Calculated properties

1. Ga-adatom-stabilized clean GaN(000-1)-(2×2) surface, reaction PH3(g) → PH2* + H* (dissociative adsorption; PH2 goes to the Ga adatom and H to the N rest atom) at an adatom and the nearest rest atom (bare Ga and bare N), in-plane supercell area 1.05 nm²: r2SCAN+rVV10 bond distance of the new P-Ga bond in the product state 2.30 Å, bond distance of the new H-N bond in the product state 1.02 Å